Calculated properties

TiIrRhIn (space group I-4m2) by hybrid DFT (HSE06) → volume 15.4 Å³ per atom
orthorhombic AsRhS (space group No. 31) by DFT (r2SCAN) → volume 16.8 Å³ per atom
BeCd3S2Se2 (space group R3m), +1% biaxial strain in the (10-10) plane by RS-DDH → calculated band gap 1.88 eV
monoclinic SSe3Te2Y4 (space group No. 5) by DFT (r2SCAN) → volume 31.7 Å³ per atom